First-principles data

Task: estimate the EAM (force field) result for the (001) surface of gamma-TiCu (space group P4/nmm) (5.9 Å film).
Answer: surface formation energy 1.8 J/m²

Task: estimate the DFT (r2SCAN) result for the (110) surface of lithium gallium oxide LiGaO$_2$ (space group P4/mmm, No. 123) (4.2 Å thick) (remark: doubtful: it includes the strain energy of another functional's geometry).
Answer: surface formation energy 0.6 J/m²

Q: What does DFT (PBE) give for the (11-20) surface of scandium aluminum nitride Sc$_3$AlN$_4$ (space group R-3m, No. 166) (6.3 Å thick)?
A: The average nearest-neighbor distance is 2.005 Å, the slab thickness d between the centres of the outermost atoms is 4.631 Å and the shortest interatomic distance d$_{min}$ is 1.889 Å.

Q: What does DFT (PBEsol) give for the (11-20) surface of SrCaCu2Sb2 (space group P-3m1) (6.8 Å film)?
A: The calculated min. direct gap is 0.307 eV.

Task: estimate the DFT (LDA) result for the hafnium molybdenum nitride HfMoN$_2$ (space group Pnnm, No. 58).
Answer: average DOS within approximately ±0.2 eV of the Fermi level 0.417 states/eV per atom

Q: What does hybrid DFT (HSE06) give for a Sb$_{\mathrm{Se}}$ center in a sheet of Al$_2$SeS (on 1 of 9 sublattice sites)?
A: The electron affinity χ is 5.4 eV.

Q: What does WC give for the (10-10) surface of tantalum molybdenum nitride TaMoN$_2$ (space group P-3m1, No. 164) (9.9 Å thick) (remark: doubtful: it includes the strain energy of another functional's geometry)?
A: The surface formation energy is 2.3 J/m².

Task: estimate the DFT (r2SCAN) result for the (110) surface of V3GeN (space group Cmcm) (8.6 Å film).
Answer: average nearest-neighbor distance 2.031 Å, slab thickness d between the centres of the outermost atoms 7.725 Å and shortest interatomic distance d$_{min}$ 1.844 Å

Q: What does hybrid DFT (HSE06) give for wurtzite HgS(11-20) (6.2 Å thick) (remark: doubtful: the cells may differ in a second way, such as a distortion that only some of them made, so their differences needn't come from the stated change)?
A: The calculated band gap is 3.3 eV.
When bulk HgS (α (cinnabar), P3121) is measured, the band gap is 2.03 eV (298 K, direct).

Q: What does DFT (r2SCAN) give for L12 Pd3Au (space group Pm-3m)?
A: The calculated density is 13.78 g/cc, the average nearest-neighbor distance is 2.802 Å, the cell length a is 3.962 Å, the mean Au–neighbor distance (12 nearest neighbors) is 2.802 Å and the mean Pd–neighbor distance (12 nearest neighbors) is 2.802 Å.

Q: What does DFT (PBE) give for the (11-20) surface of Be2YN2Br (space group P-6m2) (9.4 Å film) (remark: doubtful: the cells may differ in a second way, such as a distortion that only some of them made, so their differences needn't come from the stated change)?
A: The average nearest-neighbor distance is 1.822 Å, the slab thickness d between the centres of the outermost atoms is 11.37 Å and the shortest interatomic distance d$_{min}$ is 1.596 Å.

Task: estimate the DFT (PBE) result for a Cr$_{\mathrm{Fe}}^{0}$ center in chromium iron oxide CrFeO$_3$ (space group R-3, No. 148) (40 atoms/cell).
Answer: mean radial shift ⟨Δr⟩ of the defect's first neighbours (negative if inward) -0.045 Å and max. displacement of host atoms 0.067 Å

Q: What does DFT (PBEsol) give for the (010) surface of palladium platinum cobalt oxide PdPt$_2$Co$_3$O$_6$ (space group C2/m, No. 12) (4.2 Å thick)?
A: The calculated band gap is 0.0 eV.

Q: What does r2SCAN+rVV10 give for a sheet of WSeTe (space group R3m) (1 layer) (remark: doubtful)?
A: The electron affinity χ is 3.9 eV.

Task: estimate the DFT (PBE) result for a Ti$_{\mathrm{V}}$ center (site 2 of 2) in a sheet of vanadium molybdenum oxide V$_2$MoO$_8$ (on 1 of 6 sublattice sites).
Answer: total spin moment per cell 1 μB and largest local magnetic moment (spin contribution) 0.286 μB

Q: What does DFT (r2SCAN) give for a Zr$_{\mathrm{i}}^{0}$ center in HfZrO$_3$S (space group Pmm2, No. 25) (24-atom simulation cell, with respect to the elemental phases)?
A: The formation enthalpy is 0.8 eV.

Task: estimate the DFT (PBE) result for β-Si$_3$N$_4$(0001) (4.4 Å thick).
Answer: electron affinity χ 4.6 eV
In experiments on Si3N4 (amorphous), the electron affinity is 2 eV.

Task: estimate the DFT (PBEsol) result for the (0001) surface of LiAg$_3$ intermetallic (space group P6$_3$/mmc, No. 194) (11.7 Å thick).
Answer: density of states at the Fermi energy 0.361 states/eV per atom

Q: What does RPBE give for a V$_{\mathrm{O}}^{0}$ center (site 3 of 8) in magnesium zinc oxide MgZn$_7$O$_8$ (space group Pm, No. 6) (32-atom simulation cell, with respect to the elemental phases) (remark: doubtful: it includes the strain energy of another functional's geometry)?
A: The formation enthalpy is 3.3 eV.

Q: What does PET-OMat-S (machine-learned potential) give for the ruthenium cobalt nickel silicide RuCo$_2$NiSi$_8$ (space group Pmmm, No. 47)?
A: The G$_{VRH}$ is 46.02 GPa and the Hill-averaged Young's modulus is 125.6 GPa.

Task: estimate the SevenNet-0+D3(BJ) (machine-learned potential) result for SnSiO$_4$ (space group Pnc2, No. 30) (remark: doubtful: it relaxed to a cell whose proportions differ from the given one's by over 8%).
Answer: heat of formation -2.1 eV per atom

Task: estimate the DFT (PBEsol) result for a neutral S-on-Ag antisite (3-fold site) in Ag2S (space group Cmcm) (under -2.4% of biaxial strain in the (001) plane, 24-atom cell).
Answer: mean radial shift ⟨Δr⟩ of the defect's first neighbours (negative if inward) 0.075 Å and max. displacement of host atoms 1.105 Å

Q: What does PW91 give for Cd$_5$HgS$_3$Te$_3$ (space group P3m1, No. 156)?
A: The calculated electronic gap between occupied and empty levels is 0.000 eV.

Task: estimate the DFT (PBE) result for Zr2SnGeO8 (space group I-42m) (remark: doubtful: the cell and its end members may not have kept one structure).
Answer: mixing energy relative to Zr$_3$GeO$_8$ and Sn$_3$GeO$_8$ in the I-42m structure 18.66 meV/atom